Formula & Symmetry & Method & Result \\
\hline
intermetallic Pt$_{2}$AuZn$_{6}$ & Immm, No. 71 & DFT (r2SCAN) & mean atomic volume 17.2 Å^3/atom \\
intermetallic Sc$_{5}$Co$_{4}$Pt & P4/mmm, No. 123 & r2SCAN with spin–orbit coupling & platinum orbital moment m$_{orb}$ for S ∥ c 0.000 μ_B; orbital magnetic moment of platinum with spins along [110] 0.020 μ_B \\